HSE gives a (01-11)-oriented surface of hexagonal perovskite Ba5Ta4O15 (O-terminated, with Ba beneath, from the bulk band edges) an ionization potential of 4.39 eV.
r²SCAN+rVV10 predicts that a (001)-oriented surface of Ge3SeS2 in P2_1/m (S-terminated, with Ge beneath and, on the other side, Se-terminated, with Ge beneath) has a mean surface excess energy per unit area of 0.29 J/m2 and a half the trace of the mean surface stress tensor (tensile positive) of 0.5 N/m.
r²SCAN gives the (101) surface of Hf2NbIn in P4/mmm (ending in half a plane of Nb over Hf) a shift of the outer Nb atoms toward the vacuum, relative to the slab midplane of -0.34 Å.
r²SCAN with HSE06 band edges gives Cu vacancy in BaSrCu2Se2F2 in P4mm (in the growth that favours it most) a formation energy at the VBM for charge state 0 of 0.58 eV and a formation energy at the VBM for charge state -1 of 0.68 eV.